GGA-PBEsol predicts that PbSnPo2(11-20) surface (R-3m) (6.9 Å thick film) has a work function φ of 4.3 eV.

r²SCAN+D3(BJ) predicts that As2O3 (P2_1) has an E_form of -1.3 eV/atom. Experimentally, As2O3 (phase not stated) has a formation enthalpy of -653.6 kJ/mol, or -1.355 eV/atom (298 K).

HSE06 hybrid DFT gives Pd3InSn(100) surface (C2/m) (9.7 Å thick film) a calculated band-gap energy of 0.0 eV.

GGA-PBEsol gives Ti3MoRu2(110) surface (P4/mmm) (8.7 Å thick film) a DOS within ~0.2 eV of E_F of 0.948 states/eV per atom.